Calculated properties

CeCuAl3 (I4mm); DFT-r2SCAN; mean net atomic charge of Ce from Bader analysis 1.34 e; mean net atomic charge of Cu from Bader analysis -2.37 e; mean net atomic charge of Al from Bader analysis 0.34 e
Ba5Ag2P (C2/c); DFT-r2SCAN; mean net atomic charge of Ba from Bader analysis 1.05 e; mean net atomic charge of Ag from Bader analysis -1.65 e; mean net atomic charge of P from Bader analysis -1.96 e
Pa2MgRb2Te6 (No. 12); r²SCAN+rVV10; mean net atomic charge of Rb from Bader analysis 0.80 e; mean net atomic charge of Mg from Bader analysis 1.65 e; mean net atomic charge of Pa from Bader analysis 1.93 e; mean net atomic charge of Te from Bader analysis -1.19 e
monoclinic titanium monoxide; r²SCAN+U; mean net atomic charge of Ti from Bader analysis 1.42 e; mean net atomic charge of O from Bader analysis -1.42 e
Pd8Ni2Mn (No. 12); DFT-r2SCAN; mean net atomic charge of Mn from Bader analysis 0.96 e; mean net atomic charge of Ni from Bader analysis 0.37 e; mean net atomic charge of Pd from Bader analysis -0.21 e
PtCs3O2 (No. 58); r²SCAN+rVV10; mean net atomic charge of Cs from Bader analysis 0.78 e; mean net atomic charge of Pt from Bader analysis 0.01 e; mean net atomic charge of O from Bader analysis -1.17 e
Np3LiCs3S8 (No. 166); r²SCAN+rVV10; mean net atomic charge of Cs from Bader analysis 0.81 e; mean net atomic charge of Li from Bader analysis 0.91 e; mean net atomic charge of Np from Bader analysis 2.05 e; mean net atomic charge of S from Bader analysis -1.18 e